Calculated properties

CaY2ZrO6 in R3, Ba substituting for Y (site 2 of 2), 1 in 8 by r2SCAN => net spin moment of the cell 1 μB, largest spin moment on one atom 0.135 μB